DFT results

We ran HSE on KRbIn2As2O (space group Cm) and found that its highest Gamma-point phonon wavenumber of the calculated cell is 590.7 1/cm and its E_mix (ref. Rb2In2As2O and K2In2As2O, both C2/m) is 1.401 meV/atom.

When TaNb6Pd (space group Pm-3) is calculated with BEEF-vdW, the average volume per atom is 18.1 Å³ per atom.

We ran DFT-LDA on Al6As5Sb (space group C222) (under 1 GPa pressure) and found that its calculated band gap is 1.08 eV.

We ran GGA-PBEsol on Zn2Cd2Se2TeS (space group P1) (remark: doubtful) and found that its average ε∞ is 7.863 and its long-wavelength refractive index n∞ averaged over polarisation directions is 2.804.

We ran DD-RSH-CAM on SnPb3O4 (space group I4mm) and found that its calculated band gap is 2.33 eV.

When In2SnS (space group I-42d) (+1.5% isotropic strain within the (001) plane) is calculated with PET-OMat-S (machine-learned potential), the strain-induced change in total energy is 1.898 meV/atom and the average in-plane normal stress (+ tensile, − compressive) is 0.628 GPa.

When BaAu2SnTe4 (space group I222) is calculated with GAM (remark: doubtful: it relaxed to a cell whose proportions differ from the given one's by over 8%), the bulk elastic modulus is 15 GPa.

When CdZn2Te3 (space group P3m1) (under 1.5 GPa pressure) is calculated with HSE, the average volume per atom is 30.1 Å³ per atom.